DFT results

When CaLaNi2Pt6B2 (space group Cmmm, no. 65) is calculated with r2SCAN meta-GGA, the electrons per atom (filled shells, La 5d) is 2.1, the band centre from the Fermi level (filled shells, La 5d) is -3.92 eV, the electrons per atom (filled shells, La 4f) is 0.2, the band centre from the Fermi level (filled shells, La 4f) is -3.03 eV, the electrons per atom (filled shells, Ni 3d) is 8.8 and the band centre from the Fermi level (filled shells, Ni 3d) is -1.35 eV.